silicon (Fd-3m, no. 227), Sn on Si's site at the Lomer edge dislocation, Burgers vector 1/2⟨110⟩, line along ⟨110⟩, glide plane (001), core structure: 5/7 ring, one defect per 15.4 Å of line by DFT (r2SCAN) (remark: this method missed its lab check; the crystal between the cell's cores is strongly sheared) -> binding energy to the dislocation (positive if they attract, Fermi level 0.21 eV above the valence band) 0.99 eV, binding energy to the dislocation (positive if they attract, Fermi level 0.54 eV above the valence band) 0.99 eV
fluorinated α-Al2O3(0001), with 5.1 terminal F and 5.1 bridging F per nm², etch step *AlF2 + HF(g) → *AlF2-F + H (on 1 O) (HF splitting its H-F bond), 1.37 nm² cell by HSE06-D3(BJ)//r2SCAN+rVV10 (remark: not checked against measurements; a higher saddle may lie on the way) -> activation barrier (from the adsorbed state) 0.68 eV, transition-state energy (relative to the separated reactants) -0.06 eV
InGaZnO4 in a low-density amorphous state at 5.53 g/cm³, hydroxyl's O at interstitial H (charge +1) by LAK on r2SCAN geometries (remark: such values missed their lab check; a learned potential made the glass; some sites aren't minima in HSE06; some sites include a lasting rearrangement of the glass) -> size of the quadrupole coupling C_Q of ¹⁷O (mean over 32 sites) 6.08 MHz, size of the quadrupole coupling C_Q of ¹⁷O (lowest of 32 sites) 3.49 MHz, size of the quadrupole coupling C_Q of ¹⁷O (highest of 32 sites) 7.70 MHz, scatter (1σ) of the size of the quadrupole coupling C_Q of ¹⁷O (over 32 sites) 0.94 MHz, size of the quadrupole coupling C_Q of ¹⁷O (mean over the 5 sites where it's bonded to 1 Ga and 2 Zn) 6.31 MHz, size of the quadrupole coupling C_Q of ¹⁷O (mean over the 4 sites where it's bonded to 2 In) 6.23 MHz
the gas-phase dissociation WF4Cl2 → WF3Cl2 + F by B2GP-PLYP-D3(BJ)//ωB97X-D3(BJ) (remark: not checked against measurements) -> bond dissociation energy at 0 K 4.42 eV
Pd2Al3 (P-3m1, no. 164), Al_Pd by DFT (r2SCAN) -> relaxation volume (180-site supercell) 4.7 Å³, distance from the defect atom to the nearest Al atom 2.63 Å, displacement of the Al defect atom from the center of its site 0.09 Å, Bader charge of the Al defect atom 0.07 e
indium arsenide (F-43m, no. 216), slip by 1/2[1-10] on (111), shuffle plane, p-type with a carrier density of 2×10²⁰ cm⁻³ by LDA on r2SCAN geometries (remark: not checked against measurements) -> unstable stacking fault energy (relaxed only along the normal) 778 mJ/m²
selenium-substituted ZnO in the wurtzite structure at an anion-site concentration of 4.17%, Zn48O46Se2 supercell, zero stress by DFT (PBEsol) (remark: the same calculation in r2SCAN+rVV10 missed its lab check) -> optical permittivity perpendicular to c 5.48, optical permittivity along c 5.61
elementary step CH3C(C)CH2* + * → CH3C(C)CH* + H* on W(110) by harmonic transition-state theory on r2SCAN+rVV10//rev-vdW-DF2 (remark: the same calculation in rev-vdW-DF2 missed its lab check on barriers) -> log10 of the forward rate constant in s⁻¹ (200 °C) 10.3, log10 of the forward rate constant in s⁻¹ (300 °C) 10.9, log10 of the forward rate constant in s⁻¹ (400 °C) 11.3, log10 of the backward rate constant in s⁻¹ (300 °C, per site at unit coverages) 2.6
gas-phase dissociation SiH(NMe2)2 → SiH(NMe2) + NMe2 by r2SCAN-D4//ωB97X-D3(BJ) (remark: not checked against measurements) -> bond dissociation energy at 0 K 2.24 eV
aqueous conversion of [Co(SO4)2(H2O)4]²⁻ (octahedral, quartet, ligand bound by 2 sulfuryl O) to [Co(SO4)2(H2O)3]²⁻ (square pyramidal, quartet, ligand bound by 2 sulfuryl O), balanced by liquid water; ligand, in any protonation state: sulfate by LC-ωPBE-D3(BJ)/SMD//B3LYP-D4 with no outer waters (remark: not checked against measurements) -> standard Gibbs energy change at 25 °C 12.8 kJ/mol
the reaction CH3CHCHC(CH3)O* → CH3CCHC(CH3)O* + H* on Al/Rh-terminated RhAl(110) by optB88-vdW//rev-vdW-DF2 (remark: not checked against measurements) -> reaction energy (each species adsorbed separately) 0.38 eV
wurtzite Al0.67Sc0.33N doped with 8.33% Ga on the cation sites, 0 GPa, Al28Sc16Ga4N48 quasirandom supercell, single configuration by DFT (LDA) -> static permittivity perpendicular to c (at fixed strain) 9.95, static permittivity along c (at fixed strain) 13.84